Simulation summary

With r²SCAN, we obtain for Ag3SbS4 in Pmn21 (temperature: 300, carriers: electrons, doping: 19) a longitudinal elastic stiffness given to AMSET of 66 GPa.
Calculations on inverse spinel Zn2SnO4 in Imma (temperature: 300, carriers: electrons, doping: 19) with r²SCAN yield a longitudinal elastic stiffness given to AMSET of 250 GPa.
Calculations on zinc oxide (ZnO) (temperature: 300, carriers: electrons, doping: 19) with r²SCAN yield a longitudinal elastic stiffness given to AMSET of 206 GPa.